Calculated properties

Calculations on MgSnP$_2$ in I-42d, no. 122 with hybrid DFT (HSE06) yield a computed electronic band gap of 2.13 eV.